Crystal; Space group; Functional; Remark; Maximum local moment m_max [μ_B]; net magnetization [T]; abs((N_↑ − N_↓)/(N_↑ + N_↓)) at E_F [%]; Energy of the lowest non-ferromagnetic order relative to the ferromagnetic state [meV per magnetic atom]
Al3Pd2O7; C2/m, #12; r2SCAN; the magnetic order is undecided; 0.81; 0.00; 0.00; 0.0